Simulation summary

Q: What does PBEsol give for the (112) face of MoCoB₂ [Pnma, orthorhombic] (NSP calculation)?
A: The work function is 5.2 eV.

Task: estimate the r2SCAN result for the (11̄1) face of Cu₆Zn₂Ge [P1̄, triclinic].
Answer: work function 4.8 eV

Q: What does r2SCAN give for the (112̄0) face of Fe₂Zn [P3̄m1, trigonal]?
A: The work function is 4.7 eV.

Q: What does r2SCAN+rVV10 give for the (311) face of LiTi₂S₄ [C2/m, monoclinic]?
A: The work function is 4.7 eV.